First-principles data

Crystal, Space group, Functional, Mean electron mass [m_e]
Mg2Cd2S2TeSe, "Cmm2, orthorhombic", PBEsol, 0.16
β-PbO, Pbcm, GLLB-SC, 0.37